First-principles data

Compound & System & Theory & Remark & Shortest distance from the molecule's Ti to an inhibitor's S [Å] & Shortest distance from the molecule's N to the surface's Ti [Å] & Height of the precursor's Ti above the undisturbed layer's top heavy atom [Å] & Net Bader charge of the adsorbed molecule [e] \\
\hline
a-TiO2 (4.1 OH/nm²) & tetrakis(dimethylamido)titanium adsorbed on a full inhibitor layer of butanethiol (bound by BuSH + OH* → C4H9S* + H2O; 2.7 per nm²), lateral cell area: 1.46 nm² & r2SCAN+rVV10 & one patch of a glass that a learned potential made & 2.68 & 2.14 & -1.1 & 0.14 \\